{"formula": "MgBe₂P₂", "sg": "P3̄m1", "case": "-1.6% uniaxial strain along [11-20]", "xc": "DFT-LDA", "E(ε) − E(0) [meV atom⁻¹]": 2.196, "σ (uniaxial, tension positive) [GPa]": -3.195}
{"formula": "HfSSe", "sg": "P2/m", "case": "-3% biaxial strain in the (100) plane", "xc": "rev-vdW-DF2", "E(ε) − E(0) [meV atom⁻¹]": 22.19, "mean biaxial stress (tension positive) [GPa]": -5.269}
{"formula": "MnFe3", "sg": "C2/m", "case": "+2% biaxial strain in the (001) plane, other dimensions held", "xc": "PET-OMat-S (machine-learned potential)", "E(ε) − E(0) [meV atom⁻¹]": 6.626, "mean biaxial stress (tension positive) [GPa]": 4.046}
{"formula": "NaLiNi₂O₄", "sg": "C2/m", "case": "-2% biaxial strain in the (001) plane", "xc": "PET-OMat-S (machine-learned potential)", "E(ε) − E(0) [meV atom⁻¹]": 6.351, "mean biaxial stress (tension positive) [GPa]": -5.580}